Simulation summary

Mn2FeSbO6 (P21/c) by r²SCAN+U -> hole effective mass at 13° from the a axis 7.2 mₑ, m_h* (13° from c*) 15 mₑ, hole mass along the b-axis 16 mₑ
PdS6Br2 (P-1) by r²SCAN+rVV10 -> hole effective mass at 26° from [1−11] 0.87 mₑ, hole effective mass at 12° from [11−1] 1.9 mₑ, hole effective mass at 15° from [011] 2.7 mₑ